First-principles data

r2SCAN on HSE06 geometries run on hexagonal lanthanum sesquioxide, N(O)–Zr(La) complex, S = 1/2 center of charge +3 and roughly C1 symmetry, on the O site coordinated by 4 La at 2.39 Å on average finished: total lanthanum spin population = 0.03 electrons, total nitrogen spin population = 0.66 electrons, total oxygen spin population = 0.31 electrons, total zirconium spin population = 0.00 electrons
HSE06 run on monoclinic zirconium(IV) oxide, La(Zr)–La(Zr) complex, -1 charge state, S = 1/2, symmetry close to C1 (remark: this charge is never the stable one) finished: total lanthanum spin population = 0.01 electrons, total oxygen spin population = 1.03 electrons, total zirconium spin population = -0.03 electrons